Computed values

| crystal | space group | case | theory | theoretical band gap [eV] |
|---|---|---|---|---|
| ordered GeS₀.₂₅Se₀.₆₂₅Te₀.₁₂₅ | Pm | uniaxial strain ε = -2% along [100] | HSE06@PBE | 0.9 |
| Hg₃Mg₃SeTe₅ | P3m1 | - | hybrid DFT (HSE06) | 1.0 |